| Compound | Case | Method | Remark | Result |
|---|---|---|---|---|
| SnO$_2$:Ta (P42/mnm, 3.12% of Sn sites, [Ta] = 8.6×10²⁰ cm⁻³) | regularly spaced neutral dopants, constrained to the pristine r2SCAN cell, no SO coupling | TASK on r²SCAN geometries | not checked against measurements | relative band velocity at E$_F$ (doped/undoped, with the dopant-array band-folding correction) 0.95; Bloch spectral weight of the unfolded band at the Fermi level E$_F$ 94 %; tantalum admixture in the band at the Fermi energy 1.6 %; percentage contribution of the replaced atom to the undoped band at the Fermi level 1.7 % |
| N-doped 4H-SiC (P6₃mc, 1.3×10²¹ cm⁻³, 2.78% of C sites substituted) | neutral dopant in a periodic supercell, hexagonal site with 4 Si neighbors, undoped r2SCAN lattice parameters, 3m site symmetry, without SOC | r²SCAN | not checked against measurements; another form is close in energy, and other methods may prefer it | relative band velocity at E$_F$ (doped/undoped, with the dopant-array band-folding correction) 0.96; Bloch spectral weight of the unfolded band at the Fermi level E$_F$ 93 %; nitrogen admixture in the band at the Fermi energy 2.4 %; percentage contribution of the replaced atom to the undoped band at the Fermi level 0.7 % |
| InGaZnO4 (R3m) with Al on 25% of the In sites (3.1×10²¹ cm⁻³) | crystal with Ga and Zn in separate layers, periodic array of neutral dopants, at the undoped r2SCAN lattice, no spin-orbit coupling | TASK on r²SCAN geometries | not checked against measurements | conduction-band velocity normalised to the undoped value, after correction for supercell folding, at the energy to which one electron per dopant would fill the band 0.95; retained spectral weight (unfolded conduction band, at the level for 1 electron/dopant) 95 %; Al character of the conduction band at the Fermi level corresponding to one electron per dopant 1.0 %; site-projected conduction-band weight (replaced atom, before doping, at the level reached with one electron per dopant) 5.8 % |
| W-doped β-Ga$_2$O$_3$ (C2/m, 8.33% of Ga sites substituted, 3.2×10²¹ cm⁻³) | neutral dopant in a periodic supercell, site coordinated by 6 O, undoped r2SCAN lattice parameters, C$_s$ site symmetry, without SOC | HSE06 on r²SCAN geometries | not checked against measurements | conduction-band velocity normalised to the undoped value, after correction for supercell folding, at the energy to which one electron per dopant would fill the band 0.95; retained spectral weight (unfolded conduction band, at the level for 1 electron/dopant) 92 %; W character of the conduction band at the Fermi level corresponding to one electron per dopant 3.1 %; site-projected conduction-band weight (replaced atom, before doping, at the level reached with one electron per dopant) 4.1 % |